Within DFT (PBEsol), Zr<sub>4</sub>Co<sub>2</sub>In<sub>5</sub> in #10 is found to have a net spin moment of 0.0 Bohr magnetons per atom.

RbAu<sub>2</sub>Bi<sub>4</sub> in #136 was studied in r2SCAN+rVV10, where its net spin moment equals 0.0 Bohr magnetons per atom.

La<sub>3</sub>HfBi<sub>5</sub> in #193 was studied in r2SCAN+rVV10, where its net spin moment equals 0.0 Bohr magnetons per atom.

Within DFT (r2SCAN), ScHfNb<sub>2</sub>C<sub>4</sub> in #166 is found to have a net spin moment of 0.0 Bohr magnetons per atom.

Within DFT (r2SCAN), Lu<sub>3</sub>Sb<sub>5</sub>O<sub>12</sub> in #217 is found to have a net spin moment of 0.0 Bohr magnetons per atom.

Ag<sub>2</sub>In<sub>2</sub>Se<sub>3</sub>S in #5 was studied in HSE06+D3, where its net spin moment equals 0.0 Bohr magnetons per atom.

Within DFT (r2SCAN), TiAg<sub>15</sub> in #123 is found to have a net spin moment of 0.0 Bohr magnetons per atom.

Within r2SCAN+D4, Ge<sub>4</sub>Se<sub>9</sub> in #29 is found to have a net spin moment of 0.0 Bohr magnetons per atom.

DyRhSi in Pnma was studied in DFT (r2SCAN) (remark: 4f moments left out), where its net spin moment equals 0.0 Bohr magnetons per atom.

ScZr<sub>2</sub>Ni<sub>2</sub> in #12 was studied in DFT (r2SCAN), where its net spin moment equals 0.0 Bohr magnetons per atom.

Within DFT (r2SCAN), Ca26Mg(O2)27 in I4/mmm is found to have a net spin moment of 0.0 Bohr magnetons per atom.

K<sub>2</sub>AsH in #63 was studied in DFT (r2SCAN), where its net spin moment equals 0.0 Bohr magnetons per atom.

SrCu<sub>9</sub>Si<sub>2</sub> in #141 was studied in DFT (r2SCAN), where its net spin moment equals 0.0 Bohr magnetons per atom.

Ti3Se4 in C2/m was studied in r2SCAN+rVV10 (remark: the magnetic order is undecided), where its net spin moment equals 0.0 Bohr magnetons per atom.

Within DFT (r2SCAN), La<sub>2</sub>Al<sub>3</sub> in #64 is found to have a net spin moment of 0.0 Bohr magnetons per atom.

Sc<sub>5</sub>TaC<sub>4</sub> in #8 was studied in r2SCAN+rVV10, where its net spin moment equals 0.1 Bohr magnetons per atom.